First-principles data

With HSE06, we obtain for rhombohedral GaAl3AsSb3 in R3m (-3% axial strain in the [1-100] direction) a theoretical bandgap of 0.77 eV.